{"compound": "Ba2Al2O5", "space_group": "Imma, no. 74", "method": "r²SCAN shifted to the HSE06 gap", "direct optical absorption onset E_onset at 1 μm⁻¹ [eV]": 4.38, "calculated absorption edge offset above Eg [eV]": 0.22, "direct optical absorption onset E_onset at 10 μm⁻¹ [eV]": 5.50, "direct absorption coefficient at 589 nm [per μm]": 0.00, "theoretical maximum power conversion efficiency of a 0.5 μm thick solar cell from direct absorption [%]": 0.0}
{"compound": "Sc3Pd12Cu", "space_group": "P4/mmm, no. 123", "method": "r2SCAN meta-GGA", "n(Sc 3d) per atom summed over filled states": 1.7, "occupied Sc 3d band centre relative to EF [eV]": -2.68, "n(Pd 4d) per atom summed over filled states": 9.3, "occupied Pd 4d band centre relative to EF [eV]": -2.74, "n(Cu 3d) per atom summed over filled states": 9.8, "occupied Cu 3d band centre relative to EF [eV]": -2.12}